Computed values

With HSE06 on r2SCAN geometries, we obtain for an O atom (bonded to 2 Ga and 1 Zn; 3.84 Å from the defect) at an O vacancy holding two H (charge +2; as one H on metal and a hydroxyl; the missing O was bonded to 2 Ga and 1 Zn; nearest metals Ga at 1.8 Å, Ga at 1.9 Å, Zn at 2.5 Å, Zn at 3.9 Å and Ga at 3.9 Å) in amorphous InGaZnO4 (remark: such values missed their lab check; a learned potential made the glass) an oxygen-17 quadrupolar coupling C_Q of 4.77 MHz.